{"compound": "the gas-phase reaction NiF2 + SiH4 → NiHF + SiH3F", "method": "CCSD(T)//PBE0-D3(BJ)", "remark": "not checked against measurements; the program warned about an electronic state; oxidative addition wasn't searched", "enthalpy of activation at 298 K (one step, relative to separated reactants) [kJ/mol]": 6.7}
{"compound": "gas-phase reaction of MoI4 with Si2H6 giving the oxidative-addition product Mo(SiH3)2I4", "method": "r2SCAN-D4//ωB97X-D3(BJ)", "remark": "the same calculation in ωB97M-V missed its lab check on transition metals' reaction enthalpies; a species has a lower, rearranged form", "ΔH_rxn at 298 K [kJ/mol]": 123.0}
{"compound": "4H-SiC", "system": "vanadium atom occupying a Si lattice site complexed with an As atom occupying a Si lattice site, hk configuration on Si sites, total magnetic moment 0 μ_B for q = +2 and 1 μ_B for q = +1", "method": "HSE06 + one-dimensional multiphonon theory", "remark": "the pair isn't bound at some charges; other routes probably dominate; such values missed their lab check badly, and real capture can be far faster", "hole capture cross section by direct multiphonon emission at 300 K for the defect in charge state +1 [cm²]": 2.2e-20, "hole capture cross section by direct multiphonon emission at 150 K for the defect in charge state +1 [cm²]": 3.6e-21, "hole capture cross section by direct multiphonon emission at 450 K for the defect in charge state +1 [cm²]": 5.1e-20, "hole capture coefficient Cp at 300 K by direct multiphonon capture, initial charge state +1 [cm³/s]": 2e-13, "thermal activation energy of σp near 300 K, hole capture by the defect in charge state +1 [eV]": 0.06}
{"compound": "amorphous In-Ga oxide (In:Ga = 1:1)", "system": "H atom (neighbours In at 1.89 Å (which has 4 O), In at 1.99 Å (5 O); nearest O at 2.59 and 2.83 Å) at an O vacancy holding one H (charge 0; as H on metal; the missing O was bonded to 2 In and 1 Ga; nearest metals Ga at 2.0 Å, In at 2.0 Å, In at 2.1 Å, In at 3.7 Å and Ga at 3.7 Å)", "method": "HSE06 on r2SCAN geometries", "remark": "not checked against measurements; a learned potential made the glass; it may ionize in a larger cell; this form is never the stable one in HSE06", "¹H a_iso [MHz]": 113, "¹H A-tensor principal value (smallest by absolute value) [MHz]": 109, "¹H hyperfine interaction along the principal axis of second-strongest coupling [MHz]": 110, "largest-magnitude eigenvalue of the ¹H hyperfine matrix [MHz]": 121}